First-principles data

crystal, symmetry, case, method, remark, result
ZrNbC2, R-3m, -, r2SCAN, -, superconducting temperature at other mu star (0.10) 9.4 K; superconducting temperature at other mu star (0.16) 4.4 K
CdS, P42/mnm, at 300 K, r²SCAN+rVV10, -, cubic forces at classical thermal displacements percent of harmonic 24; four phonon percent of heat carrying phonons scattering 30; tunnelling percent of conductivity 2
NiCr2TiO6, R3, calculated at 600 K, r²SCAN+U, -, lattice thermal conductivity 8.8 W/(m K); isotopically pure lattice thermal conductivity 8.8 W/(m K); lattice thermal conductivity in 100 nm grains 6.0 W/(m K); lattice thermal diffusivity 2.3 mm²/s; isochoric heat capacity 3.83 MJ/(m³ K); heat capacity weighted anharmonic linewidth percent of frequency 2.3
AgNb(PO4)2, C2/m, -, r²SCAN with spin–orbit coupling, "The holes are so heavy that they may hop rather than move in bands, which the calculation assumes", undoped carriers of each sign (900 K) 1.3e+16 per cm³